Simulation summary

| formula | symmetry | theory | conduction-band effective mass [m0] |
|---|---|---|---|
| Er3 K3 Np1 S8 | R$\bar{3}$m | r2SCAN+rVV10 | 4.30 |
| K4AtO5 | I4 | r²SCAN | 5.50 |